DFT results

MACE-MPA-0 (machine-learned potential) predicts that rhombohedral Ru2CoAl4 (space group R-3m) has an E_f of -0.51 eV/atom.

r2SCAN predicts that orthorhombic Al4N3As (space group Pmm2) has an E_f of -1.09 eV/atom.

HSE06 predicts that rhombohedral SnHgS2 (space group R3m) has an E_f of -0.21 eV/atom.

PBEsol+SOC predicts that tetragonal V2AgGa (space group P4/mmm) (remark: doubtful: it includes the strain energy of another functional's geometry) has an E_f of 0.04 eV/atom.

PBEsol gives Rb2PdCl2FBr (space group Amm2) an E_f of -1.58 eV/atom.

PBEsol gives monoclinic LuCuSe2 (space group C2/m) an E_f of -1.17 eV/atom.

SCAN+rVV10 predicts that pyrite-type germanium dioxide has an E_f of -1.71 eV/atom. As measured, GeO2 (quartz type, P3121) has a formation enthalpy of -131.7 kcal/mol, or -1.904 eV/atom.

PBEsol predicts that orthorhombic BeCdPo2 (space group Pmn21) has an E_f of -0.07 eV/atom.

r2SCAN predicts that orthorhombic LaScInN3 (space group Imm2) has an E_f of -1.14 eV/atom.

r2SCAN predicts that tetragonal Mg4La (space group I4/m) has an E_f of -0.07 eV/atom.

r2SCAN+rVV10+SOC gives monoclinic CuGaTeS (space group Cc) an E_f of -0.50 eV/atom.

r2SCAN+rVV10 predicts that monoclinic HfZrPtTe5S (space group Cm) has an E_f of -0.82 eV/atom.